First-principles data

We ran MS1 on LaAlSn (space group P-6m2, hexagonal) and found that its average DOS within approximately ±0.2 eV of the Fermi level is 0.206 states/eV per atom.
When PdGaSn (space group F-43m, cubic) (at the lattice parameters of PdAlSn) is calculated with r2SCAN+D3(BJ)-ATM, the calculated bandgap energy is 0.00 eV.
When In5GaAs3Bi3 (space group P3m1, trigonal) is calculated with HSE06 (remark: doubtful: it includes the strain energy of another functional's geometry), the E_form is -0.15 eV per atom.
When zinc-blende BeS (space group F-43m) (-1% biaxial strain in the (111) plane) is calculated with PBEsol, the volume is 14.0 A^3/atom.
When InGa3P2As2 (space group Pm, monoclinic) (at the lattice parameters of InGa3P2Sb2) is calculated with HSE06, the calculated smallest direct gap is 0.402 eV.
When Ti4Ru4C3N (space group I4mm) is calculated with LDA, the calculated bandgap energy is 0.00 eV.
We ran PBEsol on WGe (space group P213, cubic) (remark: without LO-TO splitting) and found that its highest-frequency Γ mode without LO–TO splitting is 298 cm^-1.
We ran LDA on Na2BeGeSe2S2 (space group C2, monoclinic) and found that its alloy formation enthalpy from the I-4 parent compounds Na2BeGeSe4 and Na2BeGeS4 is 3.056 meV/atom.
When InGa2PSb2 (space group I-4m2, tetragonal) (at the lattice parameters of InGa2PAs2) is calculated with HSE06, the calculated bandgap energy is 0.77 eV.
When IrPt2 (space group P-3m1, trigonal) is calculated with BEEF-vdW, the in-plane ρλ product is 4.499 10⁻¹⁶ Ω m² and the ρλ along the c-axis is 4.548 10⁻¹⁶ Ω m².
When Sc2S (space group P63mc, hexagonal) is calculated with LDA, the average DOS within approximately ±0.2 eV of the Fermi level is 0.844 states/eV per atom.
We ran vdW-DF2 on AlB2-type ScB2 and found that its average DOS within approximately ±0.4 eV of the Fermi level is 0.309 states/eV per atom, its direction-averaged Drude plasma frequency is 5.211 eV, its in-plane Drude plasma frequency is 5.295 eV, its ωp ∥ c is 5.038 eV, its direction-averaged resistivity scaling figure of merit (ρ0λ) is 10.74 10⁻¹⁶ Ω m² and its in-plane ρλ product is 10.17 10⁻¹⁶ Ω m².
When tetragonal BaTiO3 (space group P4mm, tetragonal) (-1.6% biaxial strain parallel to (110)) is calculated with SOGGA, the total energy per atom referenced to zero strain is 6.563 meV/atom and the mean in-plane stress σ∥ (positive = tensile) is -5.110 GPa.
When Ba5SrB2P2O6 (space group P-6m2) is calculated with r2SCAN+D3(BJ), the maximum zone-centre vibrational frequency of the computational cell is 1222 cm^-1 and the alloy formation enthalpy from the P63/mmc parent compounds Sr3BPO3 and Ba3BPO3 is 0.847 meV/atom.
When FrCs3Br4Cl4 (space group Amm2) is calculated with PBEsol, the polycrystalline transverse sound velocity is 1.115 km s⁻¹ and the Debye temperature ΘD from the average sound velocity is 107.9 K.
When TeO3 (space group R-3c) (at 2 GPa) is calculated with HSE06, the calculated smallest direct gap is 3.066 eV.